In experiments on Ni3Si (Pm-3m), the band gap is 0 eV (metallic, no gap). We ran HISS on Ni<sub>3</sub>Si (trinickel silicide) (Fm-3m) and found that its theoretical bandgap energy is 0.00 eV.